| Formula | Symmetry | Theory | Modulus of rigidity (Hill average) [GPa] | E$_{Hill}$ [GPa] | ν$_{VRH}$ | Longitudinal sound speed in the polycrystalline material [km s⁻¹] | Transverse elastic wave velocity in the polycrystal [km s⁻¹] | Θ$_{D}$ (elastic) [K] |
|---|---|---|---|---|---|---|---|---|
| Ca$_{2}$RuNi$_{2}$ | Immm | PET-OMat-S (machine-learned potential) | 37.73 | 97.09 | 0.286 | 4.893 | 2.676 | 334.0 |